Computed values

Calculations on Ta5C3Sb2 (No. 166) with vdW-DF3-opt1 yield a density of states N(E) averaged over approximately EF ± 0.2 eV of 0.529 states/eV per atom.